We ran HSE06 on BaGeO3 [P212121, No. 19] and found that its calculated band gap Eg is 5.50 eV. We ran HSE12s on a (001)-oriented film of In2Se (ca. 9 Å thick) and found that its calculated band gap Eg is 0.00 eV. When a Va_In^{×} center in AuCu2In [I-4m2, No. 119] (calculated in a cell of 36 atoms) is calculated with PBEsol, the density of states within about 0.4 eV of the Fermi energy is 0.302 states/eV per atom. When a neutral Br vacancy (site 3 of 3) in NbSeBr3 [P2/c] (40-atom cell) is calculated with r2SCAN+D3(BJ), the calculated widest DOS gap near the Fermi level EF is 0.632 eV and the calculated gap between the highest occupied and lowest unoccupied levels is 0.390 eV. When a neutral Rh vacancy in RhAl3 [P42/mnm] (32-atom cell, Rh-rich) is calculated with MS0 (remark: doubtful: it includes the strain energy of another functional's geometry), the formation enthalpy is 3.06 eV. When the (110) facet of Ti3GaO [Cmcm, No. 63] (11.8 Å slab) is calculated with LDA, the density of states within about 0.2 eV of the Fermi energy is 0.914 states/eV per atom. We ran HSE06 on the (11-20) facet of Mg6Pd2Cu [P-3m1, No. 164] (4.6 Å slab) and found that its calculated band gap Eg is 0.00 eV. We ran HSE06 on AlGe27C4 [Cm, No. 8] and found that its density of states within about 0.4 eV of the Fermi energy is 0.090 states/eV per atom. We ran PBEsol on Zr4InGeN2 [P-6m2, No. 187] and found that its formation enthalpy is -1.27 eV atom⁻¹. When a Br_O center in La2C2N4O [C2/c, No. 15] (1 of 6 replaced) is calculated with vdW-DF-C09, the net spin magnetization integrated over the cell is 1 μ_B and the max. atomic spin moment ms is 0.198 μ_B. When ZnTe [F-43m, No. 216] is calculated with r2SCAN+D4, the formation enthalpy is -0.55 eV atom⁻¹. In experiments on it, the formation enthalpy is -28.1 kcal/mol (298 K). We ran PBEsol on the (010) surface of Bi2InO4F [C2/m] (8.5 Å film) and found that its surface energy σ is 0.98 J/m². We ran rVV10 on a Si_As center (site 2 of 2) in monoclinic As2Se3 (1 of 16 replaced) (remark: doubtful: this method may have relaxed the cell to another structure than the given one) and found that its calculated widest DOS gap near the Fermi level EF is 0.875 eV. In experiments on undoped As2Se3 (monoclinic, P21/c), the optical gap is 2.0 eV (single crystal, 10 K, direct-transition fit to absorption edge). When Ca2PtPd3Ga4 [C222] is calculated with optB88-vdW, the density of states within about 0.4 eV of the Fermi energy is 0.445 states/eV per atom. We ran HSE06 on K2CdGeSe3S [Cm, No. 8] and found that its average distance from Se to its 2 nearest neighbors is 2.539 Å and its average distance from S to its 2 nearest neighbors is 2.411 Å. We ran HSE06 on the (100) facet of ScCo4Sb2 [P42/mnm, No. 136] (7.3 Å slab) (remark: doubtful: it includes the strain energy of another functional's geometry) and found that its surface energy σ is 0.91 J/m².